Calculated properties

Q: What does r²SCAN give for YCo₄B₄ [P4₂/nmc, no. 137]?
A: The shear elastic modulus is 113 GPa and the modulus of elasticity is 293 GPa.